TaTiWMo₅ (P4₂/mmc, no. 131) by rev-vdW-DF2 (remark: doubtful: it includes the strain energy of another functional's geometry) -> enthalpy of formation -0.13 eV atom⁻¹
Ti₂Mo (I4/mmm, no. 139) by PET-OMAD-S (machine-learned potential) -> enthalpy of formation -0.06 eV atom⁻¹
Mg₂HfGeO₆ (R3, no. 146) by HSE06 -> enthalpy of formation -2.77 eV atom⁻¹
Sb₂ScAlO₆ (R3m, no. 160) by SevenNet-l3i5+D3(BJ) (machine-learned potential) -> enthalpy of formation -2.28 eV atom⁻¹
Y4PdAg2Ga (R-3m) by r2SCAN+D3(BJ)+SOC (remark: doubtful: it includes the strain energy of another functional's geometry) -> enthalpy of formation -0.58 eV atom⁻¹
Y₅GaGe₃ (Cm, no. 8) by optB88-vdW (remark: doubtful: it includes the strain energy of another functional's geometry) -> enthalpy of formation -0.80 eV atom⁻¹
CsRbK₂Na₄Se₄ (I4mm, no. 107) by HSE06 -> enthalpy of formation -1.20 eV atom⁻¹
Ca₄AuSnN₂ (Amm2, no. 38) by optB88-vdW (remark: doubtful: it includes the strain energy of another functional's geometry) -> enthalpy of formation -0.92 eV atom⁻¹
La₆BiSbO₆ (Cm, no. 8) by PBEsol -> enthalpy of formation -2.87 eV atom⁻¹
Hf₄S₄TeSe₃, 2D sheet by r²SCAN -> enthalpy of formation -1.61 eV atom⁻¹
Zr₅S₂ (C2/c, no. 15) by PBEsol -> enthalpy of formation -1.03 eV atom⁻¹
BaMnRuP2 (I-4m2) by PBEsol -> enthalpy of formation -0.87 eV atom⁻¹
Pt₂Cu (Pnma, no. 62) by r2SCAN+SOC (remark: doubtful: it includes the strain energy of another functional's geometry) -> enthalpy of formation -0.12 eV atom⁻¹
NaAuPbSe2 (P2/c) by HSE06 -> enthalpy of formation -0.65 eV atom⁻¹
Y₄SiSbTe₂ (P2/m, no. 10) by r2SCAN+D3(BJ) -> enthalpy of formation -1.47 eV atom⁻¹
RuAsSe (P2₁/c, no. 14) by HSE06 (remark: doubtful: it includes the strain energy of another functional's geometry) -> enthalpy of formation -0.60 eV atom⁻¹